Simulation summary

SevenNet-l3i5 (machine-learned potential) run on nickeline (NiAs) [P63/mmc], neutral missing nickel atom, Ni-rich limit, 32-atom supercell finished: defect formation energy = 0.69 eV
PBEsol run on La2O3 [P6/mmm], neutral La vacancy, under +2% of biaxial strain in the (0001) plane, 30-atom cell, La-rich finished: defect formation energy = 10.52 eV
LAK run on PtS2, neutral S-on-Pt antisite in a sheet, 36-atom cell, Pt-rich (remark: doubtful: it includes the strain energy of another functional's geometry) finished: defect formation energy = 4.25 eV
PET-OMat-S (machine-learned potential) run on ordered Ga1.5Al0.5NP [Cm], neutral missing aluminum atom, relative to the pure elements, supercell of 32 atoms finished: defect formation energy = 4.07 eV
PET-OMat-S (machine-learned potential) run on ordered AlP0.5Sb0.5 [P3m1], neutral missing aluminum atom (next to 1 P and 3 Sb), relative to the pure elements, supercell of 36 atoms finished: defect formation energy = 2.03 eV
WC run on ordered Ta0.75Nb0.25SiC2 [I-4m2], neutral silicon on the tantalum site (site 2 of 2), relative to the pure elements, supercell of 32 atoms (remark: doubtful: it includes the strain energy of another functional's geometry) finished: defect formation energy = -0.82 eV
PBEsol run on Hf2ZrTiN4 [P2/m], neutral Ti vacancy, 32-atom cell, from the pure elements finished: defect formation energy = 2.66 eV
vdW-DF-C09 run on GeSiO4 [C2221], neutral F interstitial, 24-atom cell, from the pure elements (remark: doubtful: it includes the strain energy of another functional's geometry) finished: defect formation energy = 0.00 eV
PBE run on ordered CdSe0.5Te0.5 [R3m], neutral selenium on the tellurium site, -1.2% equibiaxial strain in (0001) ∥ cubic {111}, supercell size: 28 atoms, pure elemental reservoirs finished: defect formation energy = -0.42 eV
r2SCAN run on α-Sn [Fd-3m], neutral oxygen in an interstitial position, relative to the pure elements, supercell of 32 atoms finished: defect formation energy = -1.41 eV
RPBE run on ZrVF6 [I4/mmm], neutral fluorine self-interstitial, relative to the pure elements, supercell of 32 atoms (remark: doubtful: it includes the strain energy of another functional's geometry) finished: defect formation energy = -2.95 eV
PBEsol run on InGa2Al3N6 [P3m1], neutral In interstitial, 36-atom cell, from the pure elements finished: defect formation energy = 6.71 eV
PBEsol run on RuO2 [P42/mnm], neutral O vacancy, 24-atom cell, Ru-rich finished: defect formation energy = 2.22 eV
MACE-MPA-0 (machine-learned potential) run on ScCuSi [P31m], neutral copper on the scandium site, relative to the pure elements, supercell of 27 atoms finished: defect formation energy = 2.33 eV
PBEsol run on Mg5CdO6 [C2/m], neutral Mg vacancy (site 2 of 3), 24-atom cell, from the pure elements finished: defect formation energy = 7.79 eV
PBEsol run on ordered Hf0.5Zr0.5O2 [P-4m2], neutral zirconium self-interstitial, -1% biaxial (001) strain, 24-atom supercell, elemental reference states (remark: doubtful) finished: defect formation energy = 3.53 eV
MACE-MPA-0 (machine-learned potential) run on LaYAl2O6 [R32], neutral missing oxygen atom (5-fold site), relative to the pure elements, supercell of 40 atoms finished: defect formation energy = 6.45 eV
LDA run on InAl2As3 [P3m1], neutral indium self-interstitial, relative to the pure elements, supercell of 54 atoms (remark: doubtful: it includes the strain energy of another functional's geometry) finished: defect formation energy = 3.00 eV
revTPSS run on ordered Ta5Ge1.5Si1.5 [Fmm2], neutral missing germanium atom (next to 1 Si and 8 Ta), relative to the pure elements, supercell of 32 atoms (remark: doubtful: it includes the strain energy of another functional's geometry) finished: defect formation energy = 2.68 eV
MACE-MPA-0 (machine-learned potential) run on ordered Si0.5Ge2.5N4 [Pm], neutral missing germanium atom (site 4 of 5), relative to the pure elements, supercell of 42 atoms finished: defect formation energy = 8.39 eV
rVV10 run on GeSi11 [P3m1], neutral missing silicon atom (site 9 of 11), Si-rich limit, 36-atom supercell (remark: doubtful: it includes the strain energy of another functional's geometry) finished: defect formation energy = 3.33 eV
PET-OMat-S (machine-learned potential) run on GeSb2Se2Te2 [R3m], neutral hydrogen in an interstitial position, relative to the pure elements, supercell of 28 atoms (remark: doubtful: it includes the strain energy of another functional's geometry) finished: defect formation energy = 0.37 eV
MACE-MPA-0 (machine-learned potential) run on SiGe2 [P3m1], neutral missing germanium atom (site 6 of 8), Ge-rich limit, 36-atom supercell finished: defect formation energy = 1.69 eV
SevenNet-l3i5 (machine-learned potential) run on Sn5Si7 [P3m1], neutral missing silicon atom (site 2 of 7), Sn-rich limit, 36-atom supercell finished: defect formation energy = 1.24 eV